First-principles data

DFT (PBEsol) gives the (101) surface of tetragonal TlInSe2 (I4/mcm) (7.8 Å film) a ⟨d_NN⟩ of 2.685 Å, a separation of the film's two opposite outermost atomic planes of 6.104 Å and a minimum interatomic distance of 2.438 Å.
DFT (PBEsol) gives the (10-10) facet of hexagonal MnBi (manganese bismuthide) (P6₃/mmc, no. 194) (3.7 Å slab) a ⟨d_NN⟩ of 2.753 Å, a separation of the film's two opposite outermost atomic planes of 2.132 Å and a minimum interatomic distance of 2.753 Å.
r2SCAN meta-GGA predicts that a monoclinic Hf₃N₄Zr(010) slab (C2/m, no. 12) (8.0 Å slab) has a ⟨d_NN⟩ of 2.159 Å, a separation of the film's two opposite outermost atomic planes of 6.521 Å and a minimum interatomic distance of 2.088 Å.
DFT (PBEsol) gives a hexagonal Co₃Si(0001) slab (P6₃/mmc, no. 194) (5.9 Å slab) a ⟨d_NN⟩ of 2.411 Å, a separation of the film's two opposite outermost atomic planes of 4.072 Å and a minimum interatomic distance of 2.399 Å.